Computed values

gaseous BMe3(thf), name: trimethyl(tetrahydrofuran)boron by G0W0@ωB97X-D3(BJ)//ωB97X-D3(BJ) → vertical ionization energy from occupied level 7 (counted from the HOMO, degenerate levels as one) 12.9 eV, vertical ionization energy from occupied level 8 (counted from the HOMO, degenerate levels as one) 13.3 eV, vertical ionization energy from occupied level 9 (counted from the HOMO, degenerate levels as one) 13.7 eV, vertical ionization energy from occupied level 10 (counted from the HOMO, degenerate levels as one) 14.0 eV, vertical ionization energy from occupied level 11 (counted from the HOMO, degenerate levels as one) 14.6 eV, vertical ionization energy from occupied level 12 (counted from the HOMO, degenerate levels as one) 15.1 eV
initially adsorbate-free Al(110) slab with F added at an areal density of 4.4 nm⁻², recoil ejection of AlF2 from the surface, whole AlF$_{2}$ group kicked along the outward surface normal, 2 Al–F bonds to the surface, group's Al atom 1.43 Å below the topmost atom, 0.90 nm² cell, 0 K by PBEsol on r²SCAN geometries (remark: the same calculation in r2SCAN missed its lab check on differences between elements' cohesive energies) → energy to remove a neutral AlF$_{2}$ fragment to infinity without any relaxation 4.21 eV
hexagonal tungsten carbide (WC) [P-6m2], Ti interstitial by r2SCAN (remark: not checked against measurements) → dissolution energy of Ti, referenced to bulk Ti 9.65 eV
self-trapped holes (a peroxide at charge +2) in amorphous Ga-Zn oxide (Ga:Zn = 2:1) by DD-PBE0 (remark: a learned potential made the glass; not checked against measurements, and a related check on crystals missed) → σ[ε(+2/0)] across sites at the VBM 0.17 eV, σ[ε(+2/0) − E$_{v}$] across sites at the VBM 0.20 eV